* BaO₉Sr₂V₃ (P-3m1, #164): SCAN+rVV10 (remark: doubtful: it includes the strain energy of another functional's geometry) energy of mixing from BaVO3 and SrVO3 in the Pm-3m structure 12.62 meV/atom